AuInSe2 (R-3m, rhombohedral) | HSE06 | formation energy per atom: -0.42 eV atom⁻¹
Au3Pd2 (I4/mmm, tetragonal) | PBEsol | elastic constant C44: 66.92 GPa | Poisson's ratio νH in the Hill approximation: 0.390 | longitudinal sound velocity vl (polycrystalline): 3.844 km s⁻¹ | polycrystalline transverse sound velocity: 1.633 km s⁻¹ | Debye characteristic temperature from elastic data: 218.4 K
HfTiSe2Te2 (P2/m) | r2SCAN+D3(BJ) | atomic volume: 26.5 Å3/atom
YHf2B6 (P6/mmm, hexagonal) | r2SCAN | electron-phonon resistivity at 300 K: 7.5 μΩ-cm
KTlTeSe4 (Cm, monoclinic) | HSE06 | calculated band gap: 1.32 eV
MgNiCuSn (F-43m, cubic) | rev-vdW-DF2 | frequency of the lowest Γ-point optical mode (negative values denote imaginary frequencies): 102.2 cm-1
ordered InP0.25As0.75 (P-4m2, tetragonal) | PBEsol | calculated band gap: 0.00 eV
WRu2Ni (P4/mmm), +2% uniaxial strain along [001], other dimensions held | MACE-MPA-0 (machine-learned potential) (remark: without LO-TO splitting) | ω_max(Γ): 192 cm-1
MgBeSbH (P3m1) | PBEsol | bulk modulus: 59 GPa
ScHf3Ti2 (Amm2) | PBEsol | longitudinal sound velocity vl (polycrystalline): 4.353 km s⁻¹ | polycrystalline transverse sound velocity: 2.438 km s⁻¹ | Debye characteristic temperature from elastic data: 297.0 K
Tl2Ga2Se3Te (R3m, rhombohedral) | SevenNet-l3i5+D3(BJ) (machine-learned potential) | bulk modulus: 26 GPa
In5NP2As2 (R3m, rhombohedral), (0001) biaxial strain, ε = -1.6% | MACE-MPA-0 (machine-learned potential) | strain energy: 5.184 meV atom⁻¹ | avg. in-plane stress (+ = tension): -2.071 GPa
V4GaGe (P4/mmm), -1% biaxial strain in the (001) plane | PBEsol (remark: without LO-TO splitting) | ω_max(Γ): 337 cm-1
TiMoCAs (P-6m2, hexagonal) | PET-OMat-S (machine-learned potential) | frequency of the lowest Γ-point optical mode (negative values denote imaginary frequencies): 102.5 cm-1
In2AlPSb2 (Cm), at 1 GPa | r2SCAN0 | calculated band gap: 1.93 eV
TiVMo2N2 (Imm2, orthorhombic) | PBEsol | bulk modulus: 268 GPa
Ca3Mg3Ag2Au4 (Cm, monoclinic) | PET-OMat-S (machine-learned potential) | polycrystalline transverse sound velocity: 1.601 km s⁻¹ | Debye characteristic temperature from elastic data: 188.4 K
NbZn2Ga (P4/mmm), -0.75% uniaxial strain along [100] | HSE06 | calculated band gap: 0.00 eV
ordered TiGe0.25Si1.75 (P4mm, tetragonal) | r2SCAN | formation energy per atom: -0.29 eV atom⁻¹
Ti2GeO (R3m, rhombohedral) | HSE06 | frequency of the lowest Γ-point optical mode (negative values denote imaginary frequencies): 99.48 cm-1
PdSe2Br6 (P-1, triclinic) | optB88-vdW | calculated band gap: 1.20 eV
ordered Cd0.2Zn0.8Te (P3m1, trigonal), (0001) biaxial strain, ε = +1% | HSE06 | calculated band gap: 1.85 eV
Li2SnPbSe3 (Cm, monoclinic) | TPSS | electron band mass: 0.22 m0
Cd2RuZn3 (R-3m) | r2SCAN | unit-cell parameter a: 5.104 Å | lattice parameter c: 12.82 Å | ρ_calc: 8.993 g/cc | mean nearest-neighbor separation: 2.692 Å | mean bond length at the Cd site for 16-fold coordination: 3.054 Å